Computed values

According to a mean-field microkinetic model on RPBE//rev-vdW-DF2 (worse than guessing on published processes), thermal ALD of Rh on Rh(111) using Rh(EtCp)(COD) followed by N2H4 (doses: 10 Pa for 2 s then 100 Pa for 10 s, with 5 s purges, cod: 1,5-cyclooctadiene) (remark: this model missed its lab check; the model has no sink for the precursor's carbon, so any that stays limits growth; no growth of Rh; that may be false, as this functional puts deposition too far uphill) has a net Rh growth per cycle (100 °C) of 0.00 atoms/nm², a net Rh growth per cycle (200 °C) of 0.00 atoms/nm², a net Rh growth per cycle (300 °C) of 0.00 atoms/nm² and a net Rh growth per cycle (400 °C) of 0.00 atoms/nm².